First-principles data

- RhCo₃Sb₁₂ (R3̄), point defect Bi_Sb (next to 1 Co, 1 Rh and 2 Sb), 1 in 24: rVV10 (remark: doubtful: it includes the strain energy of another functional's geometry) substitution energy E_sub 0.34 eV
- La₂IrAg (R3̄m): SevenNet-0 (machine-learned potential) incompressibility 58 GPa
- ordered MgS₀.₅Se₀.₅ (I4̄2d), (110)-oriented surface, 12.3 Å film: PBEsol+D3(BJ) computed smallest valence-to-conduction band gap at the same k-point 3.010 eV
- stannite-type Cu₂ZnGeSe₄, point defect Sb_Zn, 1 in 4: hybrid DFT (HSE06) (remark: doubtful: it includes the strain energy of another functional's geometry) substitution energy E_sub 3.28 eV
- Zr₂Si (I4/mcm), point defect Y_Zr, 6.25% Y: DFT (r2SCAN) near-Fermi-level density of states (DOS, window half-width ≈ 0.4 eV) 0.602 states/eV per atom
- ordered CoNiSi₁.₅Ge₂.₅ (Cm), neutral point defect Ge_Si (site 2 of 3), 36-atom cell: BEEF-vdW near-Fermi-level density of states (DOS, window half-width ≈ 0.4 eV) 0.298 states/eV per atom
- InSb2Se (R3m), sheet, 3 layers: r²SCAN+D3(BJ) (remark: doubtful) WF 5.39 eV
- GdVO₄, (100)-oriented film, about 7 Å thick, with S for the outermost O: DFT (PBEsol) average nearest-neighbor distance ⟨dNN⟩ 1.877 Å, vertical height h between the lowest and highest atoms 7.233 Å, dNN between a substituted site and the rest of the film 2.097 Å
- In₃Ga₃P₅As (P3m1), neutral point defect P_Ga (site 2 of 3), 36-atom cell: HSE06+D3(BJ) computed widest band gap in the vicinity of the Fermi level 0.441 eV, computed electronic gap between occupied and empty levels 0.441 eV, total magnetization of the cell 0.000 μ_B, highest spin moment of any atom 0.000 μ_B
- Mg₂CdTe₃ (Cc), point defect Bi_Te (site 1 of 3), 1 in 18: MACE-MPA-0+D3(BJ) (machine-learned potential) substitution energy E_sub 1.68 eV
- MgSc2Ru4Al (P4/mmm): MS-B86bl near-Fermi-level density of states (DOS, window half-width ≈ 0.4 eV) 0.972 states/eV per atom
- Ca₃Pd₉B₂Sn (P3̄m1): DFT (r2SCAN) near-Fermi-level density of states (DOS, window half-width ≈ 0.4 eV) 0.316 states/eV per atom
- HfNb2Mo3 (P4/mmm), Mn substituting for Nb, 1 in 8: hybrid DFT (HSE06) substitution energy E_sub 2.48 eV
- BaIn₄Ga₃ (P4/mmm), point defect Rb_Ba, 1 in 4: HSE12 near-Fermi-level density of states (DOS, window half-width ≈ 0.4 eV) 0.250 states/eV per atom
- rhombohedral Bi (R3̄m): hybrid DFT (HSE06) (remark: doubtful) near-Fermi-level density of states (DOS, window half-width ≈ 0.4 eV) 0.110 states/eV per atom
- CoAgCu (C2/m): vdW-DF2 computed E_gap 0.00 eV
- Ba₂HfS₂Se₂ (I4/mmm): DFT (PBEsol) (remark: doubtful) mh* (harmonic average over directions) 0.537 m_e
- ZrTeHI, point defect Se_Te in a sheet, 1 in 9: DFT (PBEsol) (remark: doubtful) E_vac − E_VBM 4.29 eV
- NaAg2InCl6 (R3), Pb substituting for In, 1 in 4: DD-RSH-CAM (remark: doubtful) total magnetization of the cell 1 μ_B
- ordered Mg₀.₅Zn₀.₅O (C222), neutral point defect Va_Zn (site 1 of 2), 24-atom cell: LAK computed electronic gap between occupied and empty levels 0.484 eV
- Sb4STe5 (Cm), sheet, 1 layer: DFT (PBEsol) (remark: doubtful) E_vac − E_VBM 4.91 eV
- Sc3In2AlN6 (Pmm2), neutral Al-on-In antisite (site 2 of 2), 48-atom cell, from the pure elements: DFT (r2SCAN) defect formation enthalpy ΔHf -2.23 eV
- Cs₂CaClI₃ (Immm): hybrid DFT (HSE06) mean atomic volume 47.2 Å3/atom
- MgSc₃Fe₂ (P4/mmm), (110)-oriented surface, 4.4 Å film: hybrid DFT (HSE06) near-Fermi-level density of states (DOS, window half-width ≈ 0.2 eV) 0.731 states/eV per atom